Compound  Space group  Theory  Formation energy per atom [eV per atom]
trigonal hafnium niobium carbide HfNb2C3  #164  r2SCAN  -0.8
scheelite-type silver pertechnetate  -  HSE06  -1.0
monoclinic manganese gallium germanide Mn2GaGe  #4  r2SCAN  -0.1
NbTcAl  P4/nmm  r2SCAN  -0.5